Calculated properties

Task: estimate the ωB97M-V/SMD//B3LYP-D4 result for the breaking of the Si-O bond of Si(OH)F2-OH with HF as the aqueous etchant (3 additional explicit water molecules, 1 M etchant, associative mechanism) (remark: this method missed its lab check).
Answer: gas-phase electronic contribution to the activation free energy at 25 °C 25.7 kJ mol⁻¹, contribution of implicit solvation to the free energy of activation at 25 °C -47.2 kJ mol⁻¹, ZPE correction to the activation free energy at 25 °C 4.6 kJ mol⁻¹, finite-temperature enthalpy correction to the Gibbs free energy barrier (without ZPVE) at 25 °C -1.0 kJ mol⁻¹ and entropic contribution (−TΔS‡) to the Gibbs free energy of activation at 25 °C 49.7 kJ mol⁻¹

Task: estimate the ωB97X-D3(BJ) result for gaseous W(NMe2)⁺ (quintet, cation of: (dimethylamido)tungsten).
Answer: r(W-N) 1.849 Å